We ran r2SCAN on Lu2NbO5(OH) [Pc] and found that its calculated density is 7.88 g/cm3, its formation energy with respect to competing phases is 42 meV per atom and its E_coh is 6.60 eV/atom.